crystal	system	theory	remark	ΔEB(In 1s, initial state) with respect to the pristine-film In average [eV]	defect-induced initial-state shift in the In 1s binding energy of the same atom [eV]
amorphous InGaZnO4 of low density (5.24 g/cm³)	In atom (bonded to 5 O; 3.75 Å from the defect) at an O vacancy holding one H (charge -1; as H on metal; the missing O was bonded to 2 Ga and 1 Zn; nearest metals Ga at 1.7 Å, Ga at 1.8 Å, Zn at 3.1 Å, Zn at 3.3 Å and In at 3.4 Å)	r2SCAN meta-GGA	not checked against measurements; a learned potential made the glass; metals trap two of the electrons, and in HSE06 such forms are almost never as stable as charge +1; without the cell's charged background, about 0.2 eV higher per unit of positive charge; with the core hole its sign may differ	-0.33	0.02